Calculated properties

crystal  case  functional  remark  vertical +1-to-0 level measured from the valence band maximum of 4H-SiC [eV]  E_relax after vertical transition (+1 → 0) [eV]  ΔQ (+1/0) [amu^½ Å]
interstitial C near the interface of nitrided SiO2 on the polar faces of 4H-SiC  0.6 Å into the amorphous SiO2 from interface 2, the C face, (000-1), of 4H-SiC against nitrided SiO2, bonded to 1 N + 1 O + 1 Si at charge +2, bonded to 1 N + 1 O + 2 Si at charge -2  HSE06  one site in one model; one charge is only metastable; includes a wider rearrangement of the stack; its depth differs with its charge; this method missed its lab check; includes rebonding  1.78  2.36  14.1